formula & space group & functional & result \\
\hline
C6H6CdINO3 & P-1 & r2SCAN+rVV10 & electric field gradient V$_{zz}$ at N -6.83 ×10²¹ V/m²; (V$_{xx}$ − V$_{yy}$)/V$_{zz}$ at the N site 0.18; magnitude of C$_{Q}$(N) 3.38 MHz; highest ν$_{NQR}$(N) 2.68 MHz; electric field gradient V$_{zz}$ at Cd -4.72 ×10²¹ V/m²; (V$_{xx}$ − V$_{yy}$)/V$_{zz}$ at the Cd site 0.66 \\
monoclinic C$_{3}$H$_{6}$BiN$_{9}$O & No. 14 & r2SCAN+rVV10 & electric field gradient V$_{zz}$ at Bi -10.9 ×10²¹ V/m²; (V$_{xx}$ − V$_{yy}$)/V$_{zz}$ at the Bi site 0.46; magnitude of C$_{Q}$(Bi) 112 MHz; highest ν$_{NQR}$(Bi) 18.3 MHz; electric field gradient V$_{zz}$ at O -16.4 ×10²¹ V/m²; (V$_{xx}$ − V$_{yy}$)/V$_{zz}$ at the O site 0.08 \\
Sr4InSi3 & Pmm2 & r2SCAN meta-GGA & electric field gradient V$_{zz}$ at In -4.24 ×10²¹ V/m²; (V$_{xx}$ − V$_{yy}$)/V$_{zz}$ at the In site 0.04; magnitude of C$_{Q}$(In) 79.2 MHz; highest ν$_{NQR}$(In) 13.2 MHz \\
LaV2Fe9 & R-3m & r2SCAN meta-GGA & electric field gradient V$_{zz}$ at La -5.66 ×10²¹ V/m²; (V$_{xx}$ − V$_{yy}$)/V$_{zz}$ at the La site 0.00; magnitude of C$_{Q}$(La) 28.2 MHz; highest ν$_{NQR}$(La) 6.04 MHz; electric field gradient V$_{zz}$ at V 0.26 ×10²¹ V/m²; (V$_{xx}$ − V$_{yy}$)/V$_{zz}$ at the V site 0.00 \\
trigonal HfSe$_{2}$O$_{8}$ & No. 164 & r2SCAN+rVV10 & electric field gradient V$_{zz}$ at Hf 6.03 ×10²¹ V/m²; (V$_{xx}$ − V$_{yy}$)/V$_{zz}$ at the Hf site 0.00; magnitude of C$_{Q}$(Hf) 491 MHz; highest ν$_{NQR}$(Hf) 105 MHz; electric field gradient V$_{zz}$ at Se -10.7 ×10²¹ V/m²; (V$_{xx}$ − V$_{yy}$)/V$_{zz}$ at the Se site 0.00 \\
ZrSeSBr2 & P-1 & r2SCAN+rVV10 & electric field gradient V$_{zz}$ at S 19.7 ×10²¹ V/m²; (V$_{xx}$ − V$_{yy}$)/V$_{zz}$ at the S site 0.04; magnitude of C$_{Q}$(S) 33.0 MHz; highest ν$_{NQR}$(S) 16.5 MHz \\
BaPdAuAl2 & P4/nmm & r2SCAN meta-GGA & electric field gradient V$_{zz}$ at Ba 0.36 ×10²¹ V/m²; (V$_{xx}$ − V$_{yy}$)/V$_{zz}$ at the Ba site 0.00; magnitude of C$_{Q}$(Ba) 2.06 MHz; highest ν$_{NQR}$(Ba) 1.03 MHz; electric field gradient V$_{zz}$ at Pd 10.5 ×10²¹ V/m²; (V$_{xx}$ − V$_{yy}$)/V$_{zz}$ at the Pd site 0.00 \\
tetragonal PdRh$_{9}$Nb$_{2}$ & No. 123 & r2SCAN meta-GGA & electric field gradient V$_{zz}$ at Nb -1.26 ×10²¹ V/m²; (V$_{xx}$ − V$_{yy}$)/V$_{zz}$ at the Nb site 0.00; magnitude of C$_{Q}$(Nb) 9.75 MHz; highest ν$_{NQR}$(Nb) 1.63 MHz; electric field gradient V$_{zz}$ at Pd -1.69 ×10²¹ V/m²; (V$_{xx}$ − V$_{yy}$)/V$_{zz}$ at the Pd site 0.00 \\
rhombohedral Y$_{8}$NTe$_{3}$S$_{3}$ & No. 166 & r2SCAN+rVV10 & electric field gradient V$_{zz}$ at N -0.23 ×10²¹ V/m²; (V$_{xx}$ − V$_{yy}$)/V$_{zz}$ at the N site 0.00; magnitude of C$_{Q}$(N) 0.115 MHz; highest ν$_{NQR}$(N) 0.087 MHz; electric field gradient V$_{zz}$ at Te 8.10 ×10²¹ V/m²; (V$_{xx}$ − V$_{yy}$)/V$_{zz}$ at the Te site 0.40 \\
monoclinic InMnPbBr$_{5}$ & No. 15 & r2SCAN+U+rVV10 & electric field gradient V$_{zz}$ at In 6.57 ×10²¹ V/m²; (V$_{xx}$ − V$_{yy}$)/V$_{zz}$ at the In site 0.36; magnitude of C$_{Q}$(In) 123 MHz; highest ν$_{NQR}$(In) 20.2 MHz \\
cubic AuMn$_{3}$N & No. 221 & r2SCAN meta-GGA & electric field gradient V$_{zz}$ at Mn -4.40 ×10²¹ V/m²; (V$_{xx}$ − V$_{yy}$)/V$_{zz}$ at the Mn site 0.00; magnitude of C$_{Q}$(Mn) 35.1 MHz; highest ν$_{NQR}$(Mn) 10.5 MHz; electric field gradient V$_{zz}$ at Au 0.00 ×10²¹ V/m²; electric field gradient V$_{zz}$ at N 0.00 ×10²¹ V/m² \\
orthorhombic CdGdFrTe$_{3}$ & No. 63 & r2SCAN+rVV10 & electric field gradient V$_{zz}$ at Fr 9.08 ×10²¹ V/m²; (V$_{xx}$ − V$_{yy}$)/V$_{zz}$ at the Fr site 0.11; electric field gradient V$_{zz}$ at Gd 6.65 ×10²¹ V/m²; (V$_{xx}$ − V$_{yy}$)/V$_{zz}$ at the Gd site 0.04; magnitude of C$_{Q}$(Gd) 204 MHz; highest ν$_{NQR}$(Gd) 102 MHz \\